Crystal, Symmetry, System, Theory, Remark, Result
AlMn4W, "F-43m, no. 216", "Re replacing Mn (Re_Mn), 1/16 substitution", PBEsol+DMFT, -, largest long-lived d-shell local moment in the paramagnetic state 0.663 μ_B; largest instantaneous d-electron local moment 2.064 μ_B
Sc2NiAl4Ge2, I4/mmm, -, PBEsol+DMFT, -, largest long-lived d-shell local moment in the paramagnetic state 0.019 μ_B; largest instantaneous d-electron local moment 0.942 μ_B; quasiparticle mass renormalization 1.011
AgAlS2, "P3m1, no. 156", "Nb replacing Ag (Nb_Ag), 1/9 substitution", PBEsol+DMFT, -, largest long-lived d-shell local moment in the paramagnetic state 2.909 μ_B; largest instantaneous d-electron local moment 3.154 μ_B
CuMnSe2Tl, "I-4m2, no. 119", "neutral Se-site vacancy (V_Se), 25-atom host supercell", PBEsol+DMFT, not the ground state, largest long-lived d-shell local moment in the paramagnetic state 4.774 μ_B; largest instantaneous d-electron local moment 4.799 μ_B
Co4NbRh, "F-43m, no. 216", -, PBEsol+DMFT, -, largest long-lived d-shell local moment in the paramagnetic state 0.636 μ_B; largest instantaneous d-electron local moment 1.749 μ_B
Ge2Ni, "Fm-3m, no. 225", "neutral Ge-site vacancy (V_Ge), 24-atom host supercell", PBEsol+DMFT, -, largest long-lived d-shell local moment in the paramagnetic state 0.029 μ_B; largest instantaneous d-electron local moment 0.992 μ_B
Cu3O2F2, P21/c, "(010) surface, 6.0 Å film", PBEsol+DMFT, -, largest long-lived d-shell local moment in the paramagnetic state 0.910 μ_B; largest instantaneous d-electron local moment 0.962 μ_B
CdMnNbO6Zn, "P1, no. 1", -, PBEsol+DMFT, -, largest long-lived d-shell local moment in the paramagnetic state 3.888 μ_B; largest instantaneous d-electron local moment 3.970 μ_B
TiAl3-type Pd3V, -, -, PBEsol+DMFT, -, largest long-lived d-shell local moment in the paramagnetic state 1.074 μ_B; largest instantaneous d-electron local moment 2.208 μ_B
W2Ti2Mo4Se15S, P1, -, PBEsol+DMFT, -, largest long-lived d-shell local moment in the paramagnetic state 0.235 μ_B; largest instantaneous d-electron local moment 1.779 μ_B
AuPd4Sn, "C2/m, no. 12", -, PBEsol+DMFT, -, largest long-lived d-shell local moment in the paramagnetic state 0.015 μ_B; largest instantaneous d-electron local moment 0.653 μ_B; quasiparticle mass renormalization 1.034
B4MnTa, "P6/mmm, no. 191", "neutral B-site vacancy (V_B), 48-atom host supercell", PBEsol+DMFT, -, largest long-lived d-shell local moment in the paramagnetic state 2.175 μ_B; largest instantaneous d-electron local moment 2.737 μ_B
Al4NbZr, "F-43m, no. 216", "Hf replacing Zr (Hf_Zr), 1/4 substitution", PBEsol+DMFT, -, largest long-lived d-shell local moment in the paramagnetic state 0.087 μ_B; largest instantaneous d-electron local moment 1.745 μ_B
Sc3RhGaAl2Sn2, -, "(010) film, about 12 Å thick ({10-10} on the underlying hexagonal axes)", PBEsol+DMFT, -, largest long-lived d-shell local moment in the paramagnetic state 0.030 μ_B; largest instantaneous d-electron local moment 1.157 μ_B; quasiparticle mass renormalization 1.005
AsNi2 (111), "Fm-3m, no. 225", film thickness 6.2 Å, PBEsol+DMFT, -, largest long-lived d-shell local moment in the paramagnetic state 0.079 μ_B; largest instantaneous d-electron local moment 1.012 μ_B; quasiparticle mass renormalization 1.355
IPdTe (001), "P4_2/mmc, no. 131", film thickness 8.4 Å, PBEsol+DMFT, -, largest long-lived d-shell local moment in the paramagnetic state 0.054 μ_B; largest instantaneous d-electron local moment 0.807 μ_B; quasiparticle mass renormalization 1.020